Simulation summary

an O vacancy near the interface of amorphous Al2O3 on amorphous SiO2, 3.7 Å into the amorphous Al2O3 from interface 1, at a site bonded to 3 Al by HSE06 (remark: one site in one model; a metastable level; includes a wider rearrangement of the stack; not converged with the cell's size; a lower structure may be missing; this method missed its lab check; includes rebonding) -> vertical level above valence band of amorphous Al2O3 (charge +1 to +2) 2.05 eV, relaxation energy after the vertical transition (charge +1 to +2) 2.33 eV, mass-weighted displacement ΔQ between the charge states (+2/+1) 6.0 amu^½ Å